With r2SCAN+rVV10, we obtain for monoclinic manganese niobium selenide (MnNb2Se6) in C2/m an E_exfol of 21.8 meV/Å^2, a layer exfoliation energy (ΔE_exf) of 77 meV atom⁻¹, a single-layer work function Φ of 5.24 eV, a single-layer thickness (outermost atoms, center to center) of 3.86 Å and an interlayer distance in the bulk crystal of 6.30 Å.